Simulation summary

optB86b-vdW on r2SCAN geometries run on WC (P-6m2), point defect Na_i (remark: not checked against measurements) finished: solution energy (against bulk Na) = 11.35 eV
r2SCAN+rVV10 run on biaxially strained (+1.5%) clean Ge(001)-(2×1), reaction Ge2H6(g) → GeH3* + GeH3* (dissociative adsorption; the two halves go to the two atoms of one dimer) at whichever two nearby dimer atoms give the lowest path (bare Ge and bare Ge), 2.64 nm² cell (remark: this method missed its lab check on barriers; a lower path may exist) finished: activation barrier (from the adsorbed state) = 0.68 eV, transition-state energy (relative to the separated reactants) = 0.07 eV, reverse barrier = 2.05 eV, overall barrier (largest rise from any state to a later one) = 0.68 eV
PBE0-D3(BJ) run on gas-phase reaction MoCpEt(CO)3 + H2 → MoCpH(CO)3 + C2H6 (remark: not checked against measurements) finished: reaction enthalpy at 298 K = -98.5 kJ/mol, reaction entropy at 298 K and 1 bar = 51 J/(mol K)
r2SCAN+rVV10 run on monoclinic (P21/c) ZrO2 with Si on 6.25% of the cation sites, clamped to the polar phase's (111) plane at +2% biaxial strain, in its own lowest orientation, one quasi-random Zr30Si2O64 cell finished: volume per cation site = 33.97 Å³, mean in-plane stress (positive if tensile) = -0.6 GPa
HSE06 hybrid DFT run on rock-salt MgO, N_O-H_i complex, in its lowest form at each charge (remark: the pair may not be bound; not checked against measurements) finished: change in formation energy at a hydrostatic volume change of -1.5% (charge -2, Fermi level at the valence band top) = 276 meV, change in formation energy at a hydrostatic volume change of +1.5% (charge -2, Fermi level at the valence band top) = -272 meV, change in formation energy at -2% biaxial strain in the (001) plane in the most favourable orientation (charge -2, Fermi level at the valence band top) = 296 meV, change in formation energy at +2% biaxial strain in the (001) plane in the most favourable orientation (charge -2, Fermi level at the valence band top) = -659 meV, change in formation energy at -1% strain under uniaxial stress along [110] in the most favourable orientation (charge -2, Fermi level at the valence band top) = 39 meV, change in formation energy at +1% strain under uniaxial stress along [110] in the most favourable orientation (charge -2, Fermi level at the valence band top) = -233 meV
transition-state theory on r2SCAN+rVV10 run on bare Ru(0001) surface, reaction PhCOOH → C7H5O2* + H* (by C-H scission; PhCOOH = benzoic acid), 1.01 nm² cell, gas at 10 Pa (remark: this method missed its lab check on sticking probabilities; assumes that the H is carried off; with estimated vibrations) finished: log10 of the net rate per site in s⁻¹, ignoring competing reactions (150 °C) = 4.1, log10 of the net rate per site in s⁻¹, ignoring competing reactions (250 °C) = 4.3, log10 of the net rate per site in s⁻¹, ignoring competing reactions (350 °C) = 4.3, log10 of the net rate per site in s⁻¹, ignoring competing reactions (450 °C) = 4.2
rev-vdW-DF2 run on Ti(CH3CH(CH3)O)3 adsorbed on Si-terminated C49-TiSi2(021) (axes a < c < b) (remark: this method missed its lab check) finished: formation energy (against Ti(s), CH4(g), H2O(g) and H2(g)) = 1.20 eV
HSE06 hybrid DFT run on Sb substitutional at the W site of freestanding single-layer 2H-WSe2 (remark: such values missed their lab check) finished: transition level above valence band (+1/0) = 0.11 eV, transition level below conduction band (+1/0) = 1.96 eV, transition level relative to the vacuum level (+1/0) = -5.36 eV, transition level above valence band (0/-1) = 1.01 eV, transition level below conduction band (0/-1) = 1.06 eV, transition level relative to the vacuum level (0/-1) = -4.46 eV
r2SCAN+rVV10 run on Ge substituting for S in free-standing monolayer 1T-HfS2 (remark: not checked against measurements) finished: formation energy when neutral (from diamond-structure Ge and α-S) = 4.77 eV
rev-vdW-DF2 run on isolated Bi adatom on clean Ta-terminated θ-TaN(0001) finished: distance to the nearest Ta atom (at its lowest site) = 2.92 Å, height above the clean surface's outermost atom (at its lowest site) = 2.35 Å, Bader charge (at its lowest site) = -0.37 e, magnitude of its Hirshfeld spin moment (at its lowest site) = 0.00 μB
HSE06 on r2SCAN geometries run on amorphous InGaZnO4 (cooled at 270 K/ps), O atom (neighbours Ga at 1.86 Å (which has 4 O), In at 2.16 Å (5 O), Zn at 2.18 Å (4 O), In at 2.18 Å (4 O); 2.62 Å from the defect) at an O vacancy holding one H (charge +1; as H on metal; the missing O was bonded to 2 In and 1 Zn; nearest metals Zn at 1.9 Å, In at 2.1 Å, In at 2.3 Å, Ga at 3.2 Å and Ga at 3.3 Å) (remark: such values missed their lab check; a learned potential made the glass) finished: quadrupole coupling C_Q of ¹⁷O = 3.04 MHz, field-gradient asymmetry η = 0.51
LAK + defect scattering theory run on RhAl (Pm-3m), point defect F_Al (remark: not checked against measurements; may not be converged with the cell's size) finished: residual resistivity in the dilute limit = 11.0 μΩ cm per at.%
HISS + one-dimensional multiphonon theory with HSE06 coupling run on monoclinic HfO2 (P21/c), H_i-N_i complex, net spin 1 μB at charge +1 and 0 μB at charge 0, in a metastable form at charge 0 (remark: one charge is never the lowest (negative U); the host also self-traps holes; near or past the s-wave limit, so it only shows fast capture; depends on where the coupling is taken; such values missed their lab check badly, and real capture can be far faster) finished: direct multiphonon capture cross-section at 300 K (hole capture at charge 0) = 4e-17 cm²
HSE06 on r2SCAN geometries run on amorphous oxide with a metal composition of In:Ga:Zn = 5:1:6, Zn atom (bonded to 5 O; 3.40 Å from the defect) at interstitial H (charge +1; as a hydroxyl; nearest metals Zn at 2.6 Å, Ga at 2.7 Å, Zn at 2.8 Å, Zn at 2.8 Å and In at 2.9 Å) (remark: such values missed their lab check; a learned potential made the glass) finished: quadrupole coupling C_Q of ⁶⁷Zn = 9.2 MHz
HSE06 hybrid DFT run on oxygen vacancy near the a-SiO2/a-InGaZnO4 interface (model 2), 5.4 Å into the amorphous SiO2 from interface 1, total charge 0, reaction: Si-Si + H2O → Si-OH + H-Si (remark: one path at one site in one model; may include a change elsewhere in the stack; not checked against measurements) finished: forward barrier = 2.47 eV, reverse barrier = 2.45 eV, reaction energy (final less initial state) = 0.02 eV
r2SCAN ΔSCF on r2SCAN+rVV10 geometries run on clean Si(100)-p(2×2) surface with asymmetric dimers, N atom (bonded to O and Co, and to Si of the surface) of intact adsorbed Co(CO)3(NO), coverage 0.85 per nm² (remark: not checked against measurements) finished: initial-state part of the N 1s shift (relative to N bonded to O and Co in gaseous Co(CO)3(NO)) = -3.01 eV
CCSD(T)//ωB97X-D3(BJ) run on the gas-phase oxidative addition MoCl4 + CH3OH → MoH(CH3O)Cl4 (remark: the same calculation in ωB97M-V missed its lab check on activation energies; its basis overbinds saddles with such heavy atoms, so the barrier is probably too low) finished: activation enthalpy at 298 K (from separated reactants, singlet path) = 177.9 kJ/mol
r2SCAN meta-GGA run on Ti5CuSb3 (P63/mcm) finished: lattice constant a = 8.146 Å, lattice constant c = 5.478 Å [measured: a = 8.02, c = 5.515 Å (Hf5Sn3Cu type)]
transition-state theory on rev-vdW-DF2//r2SCAN+rVV10 run on Ir(111) with 1.0×10¹⁴ Cl/cm² on its terrace, etch step *IrCl3 + *Cl → IrCl4(g) (the Ir is an adatom, and takes Cl from the terrace), 1.02 nm² cell (remark: not checked against measurements; the products lie above the transition state) finished: log10 of the rate constant of crossing the barrier in s⁻¹ (25 °C) = 4.0, log10 of the rate constant of crossing the barrier in s⁻¹ (250 °C) = 7.8, log10 of the rate constant of crossing the barrier in s⁻¹ (600 °C) = 9.8
r2SCAN-D4//PBE0-D3(BJ) run on gas-phase reaction NbMe5 → NbMe4 + Me (remark: not checked against measurements) finished: bond dissociation enthalpy at 298 K = 185.2 kJ/mol
HSE06 on r2SCAN+rVV10 geometries run on the 180° domain wall on (21-30) in wurtzite BeO, an IDB* with a kink every 2½ cells, whose step moves those kinks, at +2% biaxial strain across the polar axis (remark: not checked against measurements) finished: wall energy = 212.9 mJ/m², barrier for the whole wall to move one step = 175.9 mJ/m²
transition-state theory on HSE06-D3(BJ)//r2SCAN+rVV10 run on amorphous Si3N4 with 4.3 NH2 and 4.3 NH per nm², (tert-butyl)phosphine adsorbed, 1.16 nm² cell, gas at 10 Pa (remark: not checked against measurements; one patch of a glass that a learned potential made; the slab has a lower form) finished: log10 of the equilibrium fractional coverage by the intact molecule, ignoring reactions (250 °C) = -6.7
LAK ΔSCF on r2SCAN geometries run on amorphous indium gallium oxide with an atomic In:Ga ratio of 1:5, hydroxyl's O at interstitial H (charge -1; with two electrons trapped on metals) (remark: a learned potential made the glass; some sites include a lasting rearrangement of the glass; most sites are probably less stable than at charge +1) finished: scatter (1σ) of the core-level O 1s binding-energy shift (over 8 sites) = 0.41 eV
r2SCAN meta-GGA run on Al at the Σ7 (321)[-111] symmetric tilt grain boundary in fcc Cu, substituting for Cu 1.8 Å from the boundary plane, one solute atom per 0.96 nm² (remark: this method missed its lab check) finished: segregation energy from a substitutional site in bulk Cu (negative if bound) = -0.09 eV